clean Mo(110), C atom (bonded to 2 H and 2 C; one of 2 alike) of intact adsorbed BuSH, coverage 0.89 per nm²; r²SCAN ΔSCF on r²SCAN+rVV10 geometries (remark: not checked against measurements; at best metastable, as a reacted form is lower; the hole is probably overscreened in this small cell; a charge-transfer final state, so the main line may lie higher); core-level C 1s binding-energy shift (relative to C bonded to 2 H and 2 C in gaseous BuSH, 1.52 and 1.53 Å from its heavy neighbours, after adding the adsorbate-free surface's work function) -0.88 eV; final-state (screening) part of the C 1s shift (relative to C bonded to 2 H and 2 C in gaseous BuSH, 1.52 and 1.53 Å from its heavy neighbours, after adding the adsorbate-free surface's work function) -1.72 eV
amorphous HfO2 with 6.7 OH per nm², reaction [C5H13O2Si]* + Ru(EtCp)2 → EtCp* + [C5H13O2Si]Ru(EtCp)* (Ru(EtCp)2 = bis(ethylcyclopentadienyl)ruthenium) at a full inhibitor layer of trimethoxy(propyl)silane (bound by Si(nPr)(OMe)3 + H* → SiC5H13O2* + CH4O; 2.5 per nm²), 1.19 nm² cell, gas at 10 Pa; transition-state theory on HSE06-D3(BJ)//r²SCAN+rVV10 (remark: not checked against measurements; from a constrained structure, not a true saddle; one patch of a glass that a learned potential made; the final products' energy is unknown; with estimated vibrations); lg(r_net / s⁻¹) per site, competing pathways excluded, T = 150 °C -53.1; lg(r_net / s⁻¹) per site, competing pathways excluded, T = 250 °C -43.3; lg(r_net / s⁻¹) per site, competing pathways excluded, T = 350 °C -36.7
removal of CO from gaseous Fe(C2H4)(CO)4 to leave Fe(C2H4)(CO)3; r²SCAN-D4//ωB97X-D3(BJ) (remark: not checked against measurements; the double hybrid and the other functionals disagree; a ground state's spin is unsure); energy required to break the bond at T = 0 K 1.74 eV
molecularly adsorbed 1,3-cyclohexadiene on Rh (211), 1.07 nm² cell, chd: 1,3-cyclohexadiene; RPBE//rev-vdW-DF2 (remark: not checked against measurements); average adsorption energy per adsorbate at a coverage of 0.9 nm⁻² (negative if bound) -1.52 eV; average adsorption energy per adsorbate at a coverage of 1.9 nm⁻² (negative if bound) -1.42 eV; average adsorption energy per adsorbate at a coverage of 2.8 nm⁻² (negative if bound) -0.39 eV; average adsorption energy per adsorbate at a coverage of 3.7 nm⁻² (negative if bound) 0.37 eV
Co (P6_3/mmc, No. 194), cleavage through a sheet of interstitial H in the (0001) plane, 4.78 H per nm² or 1 per 4 primitive cells of the plane, neutral cell, cut between atomic planes 1.98 Å apart, with H on the relaxed surface after cleaving; DFT (PBEsol); H Bader charge -0.28 e; closest H-Co contact 1.721 Å; z(H) − z(topmost host atom) 0.96 Å; magnetic moment on the H atom 0.02 μ_B
short-circuited Ru(0001)/Hf0.5Zr0.5O2(111)/Ru(0001) capacitor with a polar Pca2_1 film, 6 cation planes thick, ordered alloy, hcp Ru strained to fit the film, abrupt single-domain model, polarization counted from cubic fluorite, with 1/2 O removed and 1/2 N added for each outermost cation at its top interface, polarized away from the top interface; r²SCAN+rVV10 (remark: not checked against measurements); Pz(mid-film structure) − Pz(cubic fluorite) at zero field 35.7 μC cm⁻²; electric displacement field at the center of the film 36.9 μC cm⁻²; out-of-plane strain εzz in the middle of the film (vs. bulk at the same in-plane lattice constants) -0.1 %; bulk ⟨Δz⟩ (mean out-of-plane polar cation–anion offset) 0.17 Å
bixbyite In2O3 (Ia-3, No. 206), O interstitial next to a Mo-for-In substitution (O_i–Mo_In), charge +3, C1 symmetry, atom: the defect's O, with 1 O, 1 Mo and 1 In as neighbours; r2SCAN meta-GGA (remark: the defect has a further local mode, which wasn't calculated); Einstein wavenumber ν̃_E in the stiffest direction with the remaining atoms held fixed 710 1/cm; Einstein wavenumber along the intermediate principal axis (all other atoms fixed) 503 1/cm; lowest principal Einstein frequency of the atom with the rest of the lattice held fixed 305 1/cm
4H-SiC (P63mc), Sn on C's site, 4H polytype, hexagonal (h) C site, neutral, 1e20 defects/cm³; PBEsol (partly with r²SCAN force constants) + T-matrix and Boltzmann transport (remark: the same calculation in r2SCAN missed its lab check; from a small supercell, whose images affect the defect strongly); average phonon-defect scattering rate at 2 THz due to the mass difference only 1.6 ns⁻¹; average phonon-defect scattering rate at 3 THz due to the mass difference only 13 ns⁻¹; average phonon-defect scattering rate at 4 THz due to the mass difference only 110 ns⁻¹; average phonon-defect scattering rate at 6 THz due to the mass difference only 220 ns⁻¹; average phonon-defect scattering rate at 8 THz due to the mass difference only 70 ns⁻¹; average phonon-defect scattering rate at 12 THz due to the mass difference only 83 ns⁻¹
gas-phase oxidative addition Ru(PhEt) + SiH4 → RuH(PhEt)(SiH3), PhEt: ethylbenzene; ωB97M-V on a saddle from the learned potential OrbMol-v2 (remark: not checked against measurements; DFT didn't confirm this saddle); saddle-point electronic energy on the singlet PES relative to the reactant asymptote 41.0 kJ/mol
InGaZnO4 (P2/m, No. 10), O-site vacancy next to a Si-for-Ga substitution (V_O–Si_Ga), with its cations ordered, in its lowest form at each charge; DD-r²SCAN (remark: the pair may not be bound; its two charges lie on unlike sites or axes; not checked against measurements); transition level ε(3+/+) measured from the VBM 2.77 eV; shift per unit pressure of the (+3/+1) defect level measured from the valence band edge, ET − EV -48 meV/GPa; pressure derivative of the (+3/+1) level depth below the conduction-band minimum 71 meV/GPa
decomposition of surface-bound HCOOH to surface-bound CHOH and oxygen adatom on Cu(111); RPBE//rev-vdW-DF2 (remark: the reactant is unbound in this method, so this means little); activation energy (Ea) relative to the adsorbed reactant state 2.22 eV
Al2O3 on InGaZn4O7 (both amorphous), O atom (bonded to 3 Al at 1.77 to 1.85 Å; 1.6 Å into the amorphous Al2O3 from the interface) in a stack; HSE06 hybrid DFT (remark: one small model of the interface); q_IAO(O) in the ground state -0.91 e
silyl-transfer reaction RhCl(PF3)2 + Si2H6 → Rh(SiH3)(PF3)2 + SiH3Cl in the gas phase; ωB97X-D3(BJ); length of the new rhodium–silicon bond in the first reaction product 2.27 Å; Mayer bond index for the Rh-Si bond formed in the first product 1.05; q_Hirshfeld(Rh) in product 1 0.04 e; distance between the newly bonded Si and Cl atoms in the second product 2.05 Å; Mayer bond order of the new Si-Cl bond in the second product 1.13; q_Hirshfeld(Si) in product 2 0.34 e
the reaction CN* → C* + N* on Al/Ni-terminated NiAl(110) precovered with 10.7 O per nm², 0.94 nm² cell; harmonic transition-state theory on r²SCAN+rVV10//rev-vdW-DF2 (remark: the same calculation in rev-vdW-DF2 missed its lab check on clean surfaces' barriers; the surface itself rearranges); log10 kf(200 °C) in s⁻¹ -9.8; log10 kf(300 °C) in s⁻¹ -5.9; log10 kf(400 °C) in s⁻¹ -3.2; log10 of the reverse rate coefficient in s⁻¹ per surface site at 300 °C, for unit coverages of the reacting species -5.1
otherwise adsorbate-free InP(001) in the 2×4 mixed-dimer structure, reaction AsH3(g) + CH3* → AsH2* + CH4(g) (exchange with a surface group; the molecule's H atom bonds to the surface group's C atom, and the rest of the molecule stays on the surface) at a surface In atom, a neighbouring P bears H, 2.77 nm² cell; r²SCAN+rVV10; R(H-C) in the transition-state geometry, new bond 1.47 Å; transition-state interatomic distance of the As–H bond broken in the reaction 1.83 Å; transition-state interatomic distance of the In–C bond broken in the reaction 2.39 Å; lower bound on the imaginary frequency of the transition state 1207 1/cm
O vacancy decorated with 2 F atoms near the amorphous HfO2/amorphous InGaZn4O7 interface, 1.0 Å into the amorphous HfO2 from interface 1; HSE06 hybrid DFT (remark: one site in one model; the defect moves or rebonds away from this site; a lower structure may be missing; not checked against measurements); Eb relative to 2 free F atoms (positive if bound), EF at the VBM of a-InGaZn4O7 3.06 eV; binding energy of 2 F relative to free atoms (positive = bound), with the Fermi level at midgap of amorphous InGaZn4O7 5.53 eV; energy released on binding 2 free F atoms, for EF = E_CBM of amorphous InGaZn4O7 8.00 eV
Si0.5Ge0.5(100)-(2×1), with one H on each dimer atom, etch step (*Si)2Ge(OH)2 + H2O(g) → (*Si)Ge(OH)3 + *SiH (H2O breaking the Ge-Si back bond; once the site has reacted with 1 H2O), at the Ge that starts bonded to O at 1.79, O at 1.80, Si at 2.40 and Si at 2.41 Å, whose 2.41 Å bond breaks, 1.22 nm² cell; rev-vdW-DF2//r²SCAN+rVV10 (remark: r2SCAN+rVV10 missed its lab check on barriers; one random arrangement of the alloy); energy barrier from the adsorbed reactants to the transition state 1.63 eV; transition-state energy relative to the separated reactants 1.14 eV; backward activation energy Ea,b 1.12 eV
abstraction MoO2Br2(g) + H(g) → MoO2Br(g) + HBr(g); ωB97M-V//ωB97X-D3(BJ) (remark: this method missed its lab check on transition metals' reaction enthalpies); molar reaction enthalpy ΔrH at T = 298 K -28.1 kJ/mol; ΔrG(100 °C, 1 bar) -49.8 kJ/mol; ΔrG(200 °C, 1 bar) -55.3 kJ/mol; ΔrG(300 °C, 1 bar) -60.6 kJ/mol; ΔrG(400 °C, 1 bar) -65.6 kJ/mol
aqueous cleavage of the Si-O bond of Si(OH)2-O in the ring Si(OH)2O(Si(OH)2O) (a cluster model of strained SiO2) by HF, 3 further explicit waters, etchant at 1 mol/L, associative path; DLPNO-CCSD(T)/CBS//B3LYP-D4 plus ωB97M-V/SMD solvation (remark: this method missed its lab check; in ωB97M-V/SMD it lies below a neighboring minimum, so is no barrier from that side); ΔG(TS2, Si–O cleavage + H transfer) vs. separated reactants at 25 °C -24.3 kJ/mol
gaseous RuF3⁺, triplet, cation of: ruthenium trifluoride; ωB97X-D3(BJ) (remark: a ground state's spin is unsure); Hirshfeld charge on Ru 1.22 e; minimum Hirshfeld charge on a single F atom -0.10 e; most positive Hirshfeld charge on a single F atom -0.06 e; Hirshfeld spin population on the Ru atom 1.74; lowest Hirshfeld spin population among the fluorine atoms -0.01; maximum Hirshfeld atomic spin population for F 0.14
amorphous In-Ga-Zn oxide (In:Ga:Zn = 1:3:6), H atom (neighbours Zn at 1.58 Å (which has 3 O), Zn at 1.68 Å (4 O); nearest O at 2.51 and 2.51 Å) at an O vacancy holding two H (charge 0; as two H on metals; the missing O was bonded to 1 Ga and 3 Zn; nearest metals Ga at 1.9 Å, Zn at 2.0 Å, Zn at 2.0 Å, Zn at 2.3 Å and Ga at 3.4 Å); LAK on r²SCAN geometries (remark: such values missed their lab check, which had only other elements; a learned potential made the glass); ²H QCC (C_Q) 0.071 MHz; η (EFG) 0.48
reaction Ir(EtCp)(cod)* → Ir(cyclo[CCH2CH2CHCHCH2CH2CH])(EtCp)* + H* on Ir(111) precovered with 1.2 (EtCp) per nm², 1.61 nm² cell, cod: 1,5-cyclooctadiene; harmonic transition-state theory on r²SCAN+rVV10//rev-vdW-DF2 (remark: the same calculation in rev-vdW-DF2 missed its lab check on clean surfaces' barriers; any barrier to entering the layer is left out; may be too fast, as any rise to the separated fragments isn't counted); log10 of the reactive sticking probability at 300 °C, assuming no blocking by the layer 0.0
the gas-phase reaction MoCl5(C2H4) → MoCl5 + C2H4; PBE0-D3(BJ) (remark: this method missed its lab check); bond dissociation enthalpy, ΔH_298 24.9 kJ/mol; reaction entropy ΔSr (298 K, 1 bar) 153 J/(mol K)
a-Ta2O5 (4.7 OH/nm²), reaction MoCl5 → MoCl4* + Cl* at a full inhibitor layer of (dimethylamino)trimethylsilane (bound by SiMe3(NMe2) + H* → SiC3H9* + C2H7N; 3.9 per nm²), 1.27 nm² cell, gas at 10 Pa; transition-state theory on rev-vdW-DF2//r²SCAN+rVV10 (remark: not checked against measurements; from a constrained structure, not a true saddle; includes a rearrangement of the surface; one patch of a glass that a learned potential made; the final products' energy is unknown; the slab has a lower form; with estimated vibrations); lg(r_net / s⁻¹) per site, competing pathways excluded, T = 250 °C -29.1; lg(r_net / s⁻¹) per site, competing pathways excluded, T = 400 °C -22.6; lg(r_net / s⁻¹) per site, competing pathways excluded, T = 550 °C -18.5